| Formula | Space group | System | Method | Remark | γ_surf [J m⁻²] |
|---|---|---|---|---|---|
| Ga₂In₃As₄Sb | Imm2 | (100) surface plane, 4.2 Å film | PBE+D3(BJ) | doubtful: it includes the strain energy of another functional's geometry | 0.6 |